Computed values

DFT-LDA predicts that Hf0.75Zr0.25O2 with the monoclinic P21/c structure, Sr acceptors on 3.12% of the cation sublattice, O-site vacancies (1.56%) providing charge compensation (relaxed lattice parameters and positions (zero stress), one Hf23Zr8SrO63 SQS, no configurational averaging) (remark: not checked against measurements) has an energy referenced to the polar Pca21 structure of -32.6 meV per formula unit.